Computed values

LaRhIrGe2 (P4/nmm, #129) / r²SCAN / minimum iridium–germanium bond distance d_min: 2.47 angstrom / minimum rhodium–germanium bond distance d_min: 2.51 angstrom / minimum lanthanum–germanium bond distance d_min: 3.27 angstrom
Ag4Bi3InS8 (R-3m, #166) / r²SCAN / minimum indium–sulfur bond distance d_min: 2.70 angstrom / minimum silver–sulfur bond distance d_min: 2.75 angstrom / minimum bismuth–sulfur bond distance d_min: 2.82 angstrom
Er4Co3Ga16 (P4/mmm) / r²SCAN / minimum cobalt–gallium bond distance d_min: 2.36 angstrom / Ga–Ga nearest-neighbor distance: 2.53 angstrom / minimum erbium–gallium bond distance d_min: 2.95 angstrom
C22H30N12O8Zn (P-1, #2) / r2SCAN+rVV10 / minimum oxygen–hydrogen bond distance d_min: 0.98 angstrom / minimum carbon–hydrogen bond distance d_min: 1.08 angstrom / minimum carbon–oxygen bond distance d_min: 1.22 angstrom / N–N nearest-neighbor distance: 1.31 angstrom / minimum carbon–nitrogen bond distance d_min: 1.33 angstrom / minimum zinc–nitrogen bond distance d_min: 2.11 angstrom
RbPtBi (C2/m, #12) / r2SCAN+rVV10 / minimum platinum–bismuth bond distance d_min: 2.69 angstrom / minimum rubidium–platinum bond distance d_min: 3.23 angstrom
Pu(HPO3)2 (P-3m1, #164) / r2SCAN+rVV10 / minimum hydrogen–phosphorus bond distance d_min: 1.40 angstrom / minimum phosphorus–oxygen bond distance d_min: 1.52 angstrom / minimum plutonium–oxygen bond distance d_min: 2.22 angstrom
CoIrSi (Pnma) / r²SCAN / minimum cobalt–silicon bond distance d_min: 2.39 angstrom / minimum iridium–silicon bond distance d_min: 2.41 angstrom
Ba2SrAu2 (P4/mbm, #127) / r²SCAN / minimum strontium–gold bond distance d_min: 3.38 angstrom / minimum barium–gold bond distance d_min: 3.40 angstrom
Ag2RhF6 (P2_1/c, #14) / r²SCAN / minimum rhodium–fluorine bond distance d_min: 1.94 angstrom / minimum silver–fluorine bond distance d_min: 2.30 angstrom
LaPd4Sb2 (P42/mnm) / r²SCAN / minimum palladium–antimony bond distance d_min: 2.69 angstrom / minimum lanthanum–antimony bond distance d_min: 3.20 angstrom
NiFe2(PO4)2 (P2_1, #4) / r2SCAN+U / minimum phosphorus–oxygen bond distance d_min: 1.53 angstrom / minimum nickel–oxygen bond distance d_min: 2.02 angstrom / minimum iron–oxygen bond distance d_min: 2.03 angstrom
TiMnAl2 (P4/mmm) / r²SCAN / Al–Al nearest-neighbor distance: 2.78 angstrom / minimum titanium–manganese bond distance d_min: 2.78 angstrom